DFT results

half-monolayer (2×1) phase of O in triply coordinated sites on Mo(110), surface Mo atom (bonded to O and 10 Mo, and to O of the adsorbate; 1.1 Å below the adsorbate-free surface's top heavy atom; one of 4 alike) beside reacted H2O2 (split into 2 × OH (on Mo)), surface coverage 0.89 nm⁻²; r2SCAN ΔSCF on r2SCAN+rVV10 geometries (remark: other products may be lower); Fermi-referenced Mo 3d5/2 XPS binding energy calibrated to a single measured peak: 228.13 eV; Mo 3d5/2 CLS relative to the substrate component: 0.23 eV; Mo 3d5/2 initial-state shift vs. the substrate line: 0.36 eV; final-state contribution to the Mo 3d5/2 core-level shift relative to the substrate peak: -0.13 eV